Simulation summary

MnPd₉Au₂ (P4/mmm, #123), silver at the gold position, 1/4 substitution / hybrid DFT (HSE06) / density of states within about 0.4 eV of the Fermi level: 0.463 states/eV per atom / spin polarisation near the Fermi level: -31.35 % / largest spin moment on one atom: 4.474 μB
NaLiPo2Se2S2 (F222) / DFT (PBEsol) / density of states within about 0.4 eV of the Fermi level: 0.231 states/eV per atom / energy of mixing from NaPoSeS and LiPoSeS in the I-4m2 structure: 3.153 meV/atom
MnB (Cmcm, #63), nickel at the manganese position, 1/12 substitution / DFT (r2SCAN) / density of states within about 0.4 eV of the Fermi level: 0.370 states/eV per atom / spin polarisation near the Fermi level: 0.77 % / net spin moment of the cell: 23.6 μB / largest spin moment on one atom: 2.329 μB
V8Ru (I4/mmm), Cr substituting for V (next to 2 Ru and 6 V), 1 in 24 / hybrid DFT (HSE06) (remark: doubtful: the cells may differ in a second way, such as a distortion that only some of them made, so their differences needn't come from the stated change) / density of states within about 0.4 eV of the Fermi level: 0.826 states/eV per atom
Ir₃Co₁₁ (P6̄m2, #187), gold at the cobalt position (site 5 of 6), 9.09% Au-doped / DFT (r2SCAN) / density of states within about 0.4 eV of the Fermi level: 0.890 states/eV per atom / spin polarisation near the Fermi level: -44.90 % / net spin moment of the cell: 20.08 μB / largest spin moment on one atom: 2.034 μB
MoNi₃ (P6₃/mmc, #194) / HSEsol / density of states within about 0.4 eV of the Fermi level: 0.702 states/eV per atom
LaAg₅ (F4̄3m, #216), neutral nitrogen interstitial, 24 atoms/cell / HISS / density of states within about 0.4 eV of the Fermi level: 0.374 states/eV per atom
Ta₃Nb₄C₇ (R3̄m, #166), phosphorus at the carbon position (site 2 of 4), 14.3% P-doped / optB88-vdW / density of states within about 0.4 eV of the Fermi level: 0.368 states/eV per atom
ScRhNiSi₃ (C2/m, #12), gallium at the silicon position (3-fold site), 1/24 substitution / DFT (PBEsol) / density of states within about 0.4 eV of the Fermi level: 0.380 states/eV per atom
Pd₂Ni (C2/m, #12) / DFT (PBEsol) / density of states within about 0.4 eV of the Fermi level: 1.549 states/eV per atom / spin polarisation near the Fermi level: -46.17 % / largest spin moment on one atom: 0.881 μB
CoB (Pnma, #62) / DFT (r2SCAN) / density of states within about 0.4 eV of the Fermi level: 0.341 states/eV per atom
RuN₂ (Pnnm, #58), gold at the ruthenium position, 1/8 substitution / DFT (r2SCAN) / density of states within about 0.4 eV of the Fermi level: 0.322 states/eV per atom
1T-VSe₂, tin at the vanadium position, 1/9 substitution / r2SCAN+D3(BJ) (remark: not the ground state; doubtful) / density of states within about 0.4 eV of the Fermi level: 0.635 states/eV per atom
hexagonal BaFeO₃, neutral barium vacancy defect (site 2 of 2), 30 atoms/cell / hybrid DFT (HSE06) / density of states within about 0.4 eV of the Fermi level: 0.005 states/eV per atom / net spin moment of the cell: 22 μB / largest spin moment on one atom: 4.064 μB
Ca₂Zn₃Ga₄Sn (P4̄m2, #115), neutral zinc vacancy defect (8-fold site), 30 atoms/cell / DFT (r2SCAN) / density of states within about 0.4 eV of the Fermi level: 0.252 states/eV per atom
Sc₁₀In₃Te₃ (P6̄2m, #189), neutral scandium-on-indium antisite, 32 atoms/cell / r2SCAN+rVV10 / density of states within about 0.4 eV of the Fermi level: 0.861 states/eV per atom
TaNb₅C₃ (R3, #146), neutral tantalum vacancy defect, 36 atoms/cell / hybrid DFT (HSE06) / density of states within about 0.4 eV of the Fermi level: 0.365 states/eV per atom
Fe₆CoPt (P4/mmm, #123) / WC / density of states within about 0.4 eV of the Fermi level: 0.730 states/eV per atom / spin polarisation near the Fermi level: -38.75 % / largest spin moment on one atom: 2.741 μB
Hf3Nb4C2N5 (Cm), neutral Hf vacancy (site 2 of 3), 42-atom cell / hybrid DFT (HSE06) / density of states within about 0.4 eV of the Fermi level: 0.241 states/eV per atom
CoPt3Ni2 (C2/m), neutral Ni vacancy (site 3 of 3), 36-atom cell / DFT (r2SCAN) (remark: doubtful: the cells may be in different spin or electronic states, so their differences needn't come from the stated change) / density of states within about 0.4 eV of the Fermi level: 0.905 states/eV per atom / spin polarisation near the Fermi level: -56.72 %
Fe₃Si (Fm3̄m, #225), vanadium at the silicon position, 1/8 substitution / DFT (PBEsol) (remark: doubtful) / density of states within about 0.4 eV of the Fermi level: 0.909 states/eV per atom / spin polarisation near the Fermi level: 19.05 % / net spin moment of the cell: 37.24 μB / largest spin moment on one atom: 2.515 μB
L12 Pt₃Ag (Pm3̄m, #221), rhenium at the silver position, 1/8 substitution / hybrid DFT (HSE06) / density of states within about 0.4 eV of the Fermi level: 0.703 states/eV per atom
TiTaNi2Al4 (Pmm2) / WC / density of states within about 0.4 eV of the Fermi level: 0.718 states/eV per atom
Cu2Sb-type MnAlGe, cobalt at the aluminum position, 25% Co-doped / r2SCAN+rVV10 / density of states within about 0.4 eV of the Fermi level: 0.413 states/eV per atom / spin polarisation near the Fermi level: 4.61 % / net spin moment of the cell: 10.87 μB / largest spin moment on one atom: 2.530 μB
MoCu3Se4 (P-43m), neutral Se vacancy, 32-atom cell / DFT (r2SCAN) (remark: doubtful: the average over energy may be far from the value at the Fermi level itself, and can even change the other way) / density of states within about 0.4 eV of the Fermi level: 0.562 states/eV per atom
Pd5Ag2 (C2/c), Pb substituting for Ag, 25% Pb / hybrid DFT (HSE06) / density of states within about 0.4 eV of the Fermi level: 0.543 states/eV per atom
Sc₃MnAl₃Si₂ (P31m, #157) / hybrid DFT (HSE06) (remark: not the ground state) / density of states within about 0.4 eV of the Fermi level: 0.394 states/eV per atom / spin polarisation near the Fermi level: -16.02 % / largest spin moment on one atom: 3.438 μB
ZrTi₄Mn (C2/m, #12), tantalum at the zirconium position, 25% Ta-doped / HISS / density of states within about 0.4 eV of the Fermi level: 0.494 states/eV per atom
Ti5TaIr2 (P-4m2), neutral Ti-on-Ta antisite, 32-atom cell / rev-vdW-DF2 / density of states within about 0.4 eV of the Fermi level: 1.240 states/eV per atom
Sc₆Ru₅Ge (Immm, #71) / hybrid DFT (HSE06) / density of states within about 0.4 eV of the Fermi level: 0.311 states/eV per atom
CaRu2Zn2B (P4/mmm) / r2SCAN+SOC / density of states within about 0.4 eV of the Fermi level: 0.591 states/eV per atom
Sc₄RuAg (P4/mmm, #123), osmium at the ruthenium position, 1/4 substitution / hybrid DFT (HSE06) / density of states within about 0.4 eV of the Fermi level: 0.578 states/eV per atom